Simulation summary

Formula  Space group  Case  Theory  Result
Sr2CuZn  R3m, rhombohedral  at the lattice parameters of Sr2PtZn  PBEsol  lowest optical phonon at the zone centre (negative if imaginary) 68.60 cm⁻¹
Sr3In4  Immm, orthorhombic  -  r2SCAN  lowest optical phonon at the zone centre (negative if imaginary) 40.93 cm⁻¹
Ca2TeF2  I4/mmm, tetragonal  -  PBEsol  lowest optical phonon at the zone centre (negative if imaginary) 94.16 cm⁻¹; mean lattice thermal conductivity at 300 K 4.053 W/(m K); lattice thermal conductivity across the c axis at 300 K 4.511 W/(m K); mean lattice thermal conductivity at 300 K with a single isotope of each element 4.097 W/(m K)
TaRu2In  Fm-3m, cubic  -  MACE-MPA-0 (machine-learned potential)  lowest optical phonon at the zone centre (negative if imaginary) 145.1 cm⁻¹
ordered Mg0.75Zn0.25Se  R-3m, rhombohedral  -  PET-OMat-S (machine-learned potential)  lowest optical phonon at the zone centre (negative if imaginary) 37.30 cm⁻¹
CuBi3O6  P2/m  -  r2SCAN  lowest optical phonon at the zone centre (negative if imaginary) 14.56 cm⁻¹
CuGeAsTe  R3m, rhombohedral  -  HSE06  lowest optical phonon at the zone centre (negative if imaginary) 48.12 cm⁻¹
ordered PbSe0.6Te0.4  Immm, orthorhombic  -  GFN1-xTB (tight binding)  lowest optical phonon at the zone centre (negative if imaginary) -77.06 cm⁻¹